First-principles data

1. Bi₂Sb₂SeTe₅ (C2/m, No. 12): HSE06+D3(BJ) calculated maximum gap around the Fermi energy 0.377 eV, calculated HOMO-LUMO energy gap ΔEHL 0.377 eV
2. InGaAlP₃ (Pm, No. 6): HSE06 hybrid DFT calculated maximum gap around the Fermi energy 2.184 eV, calculated HOMO-LUMO energy gap ΔEHL 2.184 eV
3. BaV₂O₆ (C222, No. 21), titanium substitutional on vanadium (Ti_V) (site 1 of 2), site fraction 1/6: r2SCAN meta-GGA (remark: doubtful) calculated maximum gap around the Fermi energy 2.271 eV
4. CoC₁₄N₂H₁₈O₅ (Pm, No. 6), chlorine substitutional on oxygen (ClO) (site 1 of 5), site fraction 1/5: HSE06 hybrid DFT (remark: doubtful) calculated maximum gap around the Fermi energy 1.780 eV